Computed values

* Zn₂PdCo₂ in I4/mmm: r2SCAN meta-GGA crystallographic density Dx 9.33 g/cm³, energy of cohesion 3.52 eV atom⁻¹, electronic DOS g(EF) 0.49 per eV per atom